- amorphous In-Zn-O with In:Zn = 1:1, O atom (bonded to 2 In and 2 Zn; 3.26 Å from the defect) at interstitial H (charge -1; as H on metal; nearest metals Zn at 1.6 Å, In at 2.0 Å, Zn at 2.4 Å, Zn at 2.7 Å and Zn at 3.1 Å): DFT (r2SCAN) (remark: such values missed their lab check; a learned potential made the glass; usually not the lowest form at this charge; includes a lasting rearrangement of the glass) oxygen-17 quadrupolar coupling C_Q 2.10 MHz, EFG asymmetry parameter η 0.24
- amorphous multicomponent oxide with In, Ga and Zn cations in a mole ratio of 4:1:1, O atom (bonded to 2 In and 1 Ga; 3.18 Å from the defect) at an O vacancy (charge 0; the missing O was bonded to 4 In; nearest metals In at 2.0 Å, In at 2.1 Å, In at 2.5 Å, In at 2.7 Å and Ga at 3.4 Å): HSE06 on r²SCAN geometries (remark: such values missed their lab check; a learned potential made the glass) oxygen-17 quadrupolar coupling C_Q 5.71 MHz
- amorphous Ga-Zn oxide (Ga:Zn = 5:1), O atom (bonded to 3 Ga; 2.83 Å from the defect) at an O vacancy holding one H (charge -1; as H on metal; the missing O was bonded to 3 Ga; nearest metals Ga at 1.6 Å, Ga at 1.7 Å, Ga at 2.2 Å, Ga at 3.2 Å and Ga at 3.3 Å): DFT (r2SCAN) (remark: such values missed their lab check; a learned potential made the glass; metals trap two of the electrons) oxygen-17 quadrupolar coupling C_Q 6.12 MHz, EFG asymmetry parameter η 0.51
- amorphous In-Ga-Zn oxide (In:Ga:Zn = 3:1:1), O atom (bonded to 1 In, 1 Ga and 1 Zn; 3.24 Å from the defect) at an O vacancy with one H 3.9 Å away (charge -1; as H on metal; the missing O was bonded to 2 In and 1 Zn; the metals nearest to the vacant site are Ga at 1.1 Å, Zn at 1.8 Å, Zn at 2.0 Å, In at 3.3 Å and Zn at 3.4 Å): HSE06 on r²SCAN geometries (remark: such values missed their lab check; a learned potential made the glass; it may ionize in a larger cell; metals trap two of the electrons, and in HSE06 such forms are almost never as stable as charge +1) oxygen-17 quadrupolar coupling C_Q 5.03 MHz
- amorphous multicomponent oxide with In, Ga and Zn cations in a mole ratio of 4:2:3, O atom (bonded to 2 In and 2 Zn; 3.87 Å from the defect) at interstitial H (charge +1; as a hydroxyl; nearest metals In at 2.6 Å, In at 2.7 Å, In at 2.8 Å, In at 2.9 Å and Ga at 3.1 Å): DFT (r2SCAN) (remark: such values missed their lab check; a learned potential made the glass) oxygen-17 quadrupolar coupling C_Q 2.40 MHz, EFG asymmetry parameter η 0.43
- amorphous Ga-Zn-O with Ga:Zn = 2:1, O atom (bonded to 2 Ga and 1 Zn; 1.81 Å from the defect) at an O vacancy with one H 4.1 Å away (charge -1; as H on metal; the missing O was bonded to 2 Ga and 1 Zn; the metals nearest to the vacant site are Zn at 1.3 Å, Ga at 1.4 Å, Ga at 2.5 Å, Ga at 3.3 Å and Ga at 3.7 Å): LAK on r²SCAN geometries (remark: such values missed their lab check; a learned potential made the glass; metals trap two of the electrons; includes a lasting rearrangement of the glass) oxygen-17 quadrupolar coupling C_Q 4.80 MHz
- amorphous In-Ga oxide (In:Ga = 1:2), O atom (bonded to 1 In and 2 Ga at 1.85 to 2.13 Å) (the 3rd highest in coupling of 3 such), defect-free, quenched sample 8: LAK on r²SCAN geometries (remark: such values missed their lab check; a learned potential made the glass; the sign means little, as η is near 1) oxygen-17 quadrupolar coupling C_Q 4.35 MHz
- amorphous multicomponent oxide with In, Ga and Zn cations in a mole ratio of 2:3:1, O atom (bonded to 2 In, 1 Ga and 1 Zn; 3.29 Å from the defect) at an O vacancy holding one H (charge -1; as H on metal; the missing O was bonded to 3 In and 1 Ga; nearest metals Ga at 2.0 Å, In at 2.3 Å, In at 2.3 Å, In at 2.4 Å and Ga at 2.8 Å): HSE06 on r²SCAN geometries (remark: such values missed their lab check; a learned potential made the glass; it may ionize in a larger cell; metals trap two of the electrons, and in HSE06 such forms are almost never as stable as charge +1; includes a lasting rearrangement of the glass) oxygen-17 quadrupolar coupling C_Q -4.36 MHz